- a-C-Si (11 at.% Si, balance C, mass density 3.020 g cm⁻³): r2SCAN+rVV10 (remark: a learned potential made the glass) harmonic specific heat at 100 K 0.0991 J/(g K), harmonic specific heat at 150 K 0.233 J/(g K), harmonic specific heat at 200 K 0.387 J/(g K), harmonic specific heat at 250 K 0.546 J/(g K), harmonic specific heat at 300 K 0.697 J/(g K), harmonic specific heat at 400 K 0.957 J/(g K)
- a-Ti0.71Pb0.2Nb0.09O1.85: r2SCAN+rVV10 (remark: a learned potential made the glass) harmonic specific heat at 500 K 0.557 J/(g K), harmonic specific heat at 600 K 0.576 J/(g K)
- a-Sn0.54Zn0.23Zr0.14W0.09O1.86: r2SCAN+rVV10 (remark: a learned potential made the glass) harmonic specific heat at 500 K 0.460 J/(g K), harmonic specific heat at 600 K 0.475 J/(g K)
- a-Ti0.56Ta0.44O2.22: r2SCAN+rVV10 (remark: a learned potential made the glass) harmonic specific heat at 500 K 0.496 J/(g K), harmonic specific heat at 600 K 0.515 J/(g K)
- amorphous Co74P21Ga5: r2SCAN (remark: a learned potential made the glass) harmonic specific heat at 500 K 0.447 J/(g K), harmonic specific heat at 600 K 0.453 J/(g K)
- a-Ga0.79Ge0.21O1.6: r2SCAN+rVV10 (remark: a learned potential made the glass) harmonic specific heat at 500 K 0.593 J/(g K), harmonic specific heat at 600 K 0.616 J/(g K)
- a-Si0.91Ti0.09Ox: r2SCAN+rVV10 (remark: a learned potential made the glass) harmonic specific heat at 500 K 0.951 J/(g K), harmonic specific heat at 600 K 1.01 J/(g K)
- a-Si0.89Y0.11O1.94: r2SCAN+rVV10 (remark: a learned potential made the glass; the cells have voids) harmonic specific heat at 100 K 0.252 J/(g K), harmonic specific heat at 150 K 0.389 J/(g K), harmonic specific heat at 200 K 0.504 J/(g K), harmonic specific heat at 250 K 0.600 J/(g K), harmonic specific heat at 300 K 0.680 J/(g K), harmonic specific heat at 400 K 0.802 J/(g K)
- a-Hf0.58La0.23Si0.14Al0.05O1.86: r2SCAN+rVV10 (remark: a learned potential made the glass) harmonic specific heat at 500 K 0.370 J/(g K), harmonic specific heat at 600 K 0.384 J/(g K)
- amorphous Al54La31Si15 oxide: r2SCAN+rVV10 (remark: a learned potential made the glass) harmonic specific heat at 100 K 0.202 J/(g K), harmonic specific heat at 150 K 0.306 J/(g K), harmonic specific heat at 200 K 0.391 J/(g K), harmonic specific heat at 250 K 0.458 J/(g K), harmonic specific heat at 300 K 0.511 J/(g K), harmonic specific heat at 400 K 0.584 J/(g K)
- a-Hf0.75Mg0.25O1.75: r2SCAN+rVV10 (remark: a learned potential made the glass) harmonic specific heat at 100 K 0.124 J/(g K), harmonic specific heat at 150 K 0.189 J/(g K), harmonic specific heat at 200 K 0.241 J/(g K), harmonic specific heat at 250 K 0.280 J/(g K), harmonic specific heat at 300 K 0.308 J/(g K), harmonic specific heat at 400 K 0.344 J/(g K)
- Co0.78Fe0.06P0.16 amorphous alloy: r2SCAN (remark: a learned potential made the glass) harmonic specific heat at 100 K 0.235 J/(g K), harmonic specific heat at 150 K 0.324 J/(g K), harmonic specific heat at 200 K 0.372 J/(g K), harmonic specific heat at 250 K 0.399 J/(g K), harmonic specific heat at 300 K 0.416 J/(g K), harmonic specific heat at 400 K 0.434 J/(g K)
- a-Ge0.45As0.17Se0.38: r2SCAN+rVV10 (remark: a learned potential made the glass) harmonic specific heat at 100 K 0.223 J/(g K), harmonic specific heat at 150 K 0.271 J/(g K), harmonic specific heat at 200 K 0.294 J/(g K), harmonic specific heat at 250 K 0.306 J/(g K), harmonic specific heat at 300 K 0.313 J/(g K), harmonic specific heat at 400 K 0.321 J/(g K)
- a-B0.78N0.22 (mass density 2.094 g cm⁻³): r2SCAN+rVV10 (remark: a learned potential made the glass; the alloy has partly unmixed) harmonic specific heat at 100 K 0.184 J/(g K), harmonic specific heat at 150 K 0.391 J/(g K), harmonic specific heat at 200 K 0.616 J/(g K), harmonic specific heat at 250 K 0.830 J/(g K), harmonic specific heat at 300 K 1.02 J/(g K), harmonic specific heat at 400 K 1.32 J/(g K)
- amorphous aluminum hafnium oxynitride (Hf/(Al+Hf) = 0.17, N/(N+O) = 0.43): r2SCAN+rVV10 (remark: a learned potential made the glass) harmonic specific heat at 500 K 0.665 J/(g K), harmonic specific heat at 600 K 0.700 J/(g K)
- a-Si0.56B0.25P0.1Li0.09O1.79: r2SCAN+rVV10 (remark: a learned potential made the glass; the cells have voids) harmonic specific heat at 100 K 0.290 J/(g K), harmonic specific heat at 150 K 0.445 J/(g K), harmonic specific heat at 200 K 0.578 J/(g K), harmonic specific heat at 250 K 0.692 J/(g K), harmonic specific heat at 300 K 0.789 J/(g K), harmonic specific heat at 400 K 0.941 J/(g K)
- amorphous Al54Hf41Ta5 oxide: r2SCAN+rVV10 (remark: a learned potential made the glass) harmonic specific heat at 500 K 0.474 J/(g K), harmonic specific heat at 600 K 0.495 J/(g K)
- amorphous Si47N25H19C9 at 2.020 g/cm³: r2SCAN+rVV10 (remark: a learned potential made the glass) harmonic specific heat at 100 K 0.237 J/(g K), harmonic specific heat at 150 K 0.405 J/(g K), harmonic specific heat at 200 K 0.555 J/(g K), harmonic specific heat at 250 K 0.683 J/(g K), harmonic specific heat at 300 K 0.789 J/(g K), harmonic specific heat at 400 K 0.945 J/(g K)
- amorphous Si72Ca17Y11 oxynitride with 39% N: r2SCAN+rVV10 (remark: a learned potential made the glass) harmonic specific heat at 100 K 0.222 J/(g K), harmonic specific heat at 150 K 0.359 J/(g K), harmonic specific heat at 200 K 0.475 J/(g K), harmonic specific heat at 250 K 0.571 J/(g K), harmonic specific heat at 300 K 0.650 J/(g K), harmonic specific heat at 400 K 0.767 J/(g K)
- amorphous Bi69Si16Nb15 oxide: r2SCAN+rVV10 (remark: a learned potential made the glass) harmonic specific heat at 500 K 0.322 J/(g K), harmonic specific heat at 600 K 0.332 J/(g K)
- amorphous Ge28Se53S19: r2SCAN+rVV10 (remark: a learned potential made the glass) harmonic specific heat at 500 K 0.355 J/(g K), harmonic specific heat at 600 K 0.358 J/(g K)
- a-Nb0.6Hf0.33Te0.07O2.3: r2SCAN+rVV10 (remark: a learned potential made the glass) harmonic specific heat at 500 K 0.453 J/(g K), harmonic specific heat at 600 K 0.469 J/(g K)
- a-Sn0.64Ga0.2Si0.16O1.9: r2SCAN+rVV10 (remark: a learned potential made the glass) harmonic specific heat at 500 K 0.505 J/(g K), harmonic specific heat at 600 K 0.525 J/(g K)
- a-Hf0.54Sr0.46O1.54: r2SCAN+rVV10 (remark: a learned potential made the glass) harmonic specific heat at 100 K 0.153 J/(g K), harmonic specific heat at 150 K 0.215 J/(g K), harmonic specific heat at 200 K 0.260 J/(g K), harmonic specific heat at 250 K 0.292 J/(g K), harmonic specific heat at 300 K 0.315 J/(g K), harmonic specific heat at 400 K 0.344 J/(g K)